| Compound | Space group | System | Method | Remark | Energy of formation [eV per atom] |
|---|---|---|---|---|---|
| Sn₂GeSi | R3m | - | r2SCAN meta-GGA | doubtful: it includes the strain energy of another functional's geometry | 0.20 |
| LaNdB8C4 | I4/mmm | - | SevenNet-0 (machine-learned potential) | not the ground state; doubtful: it relaxed to a cell whose proportions differ from the given one's by over 8% | -0.17 |
| MoHfW₂S₄Se₄ | Pm | - | PBE+D3(BJ) | - | -0.87 |
| NiMo₂TiGe₈ | Pm | - | LAK | doubtful: it includes the strain energy of another functional's geometry | 0.00 |
| Al₃GaSb₄ | Pm | - | DFT (PBEsol) | - | -0.10 |
| Zr6FeTeS | P-6 | - | LAK | - | -0.49 |
| CuSnO₂ | Cm | - | PBE+rVV10L | doubtful: it includes the strain energy of another functional's geometry | -0.84 |
| Cu₆PtPd | Fm3̄m | - | PET-OMat-S (machine-learned potential) | - | -0.13 |
| Hf₂SrBaO₆ | P4/mmm | - | optB88-vdW | - | -3.80 |
| SnPbSe₂ | R3̄m | - | MACE-MPA-0 (machine-learned potential) | - | -0.50 |
| CdMgCl₄ | C2/m | two-dimensional (2D) nanosheet, 1 layer | WC | doubtful: it includes the strain energy of another functional's geometry | -1.52 |
| La₂ZnP₂Te | P6̄m2 | - | DFT (PBE) | - | -1.05 |